Within B3LYP-D4/C-PCM with 12 explicit outer waters, [Ce(C$_{7}$H$_{4}$O$_{3}$)(H$_{2}$O)$_{6}$]+ in water (square antiprismatic, doublet, ligand bound by 1 carboxyl O and 1 phenolic O; ligand, in any protonation state: salicylate) is found to have an average cerium–phenolic O bond length of 2.367 Å, a Ce–O(ligand carboxyl) bond distance (mean) of 2.393 Å, a ⟨r(Ce–OH2)⟩ of 2.635 Å, a no. of H-bonds donated to outer H₂O of 12 and a total number of HBs accepted from the outer solvating waters of 5.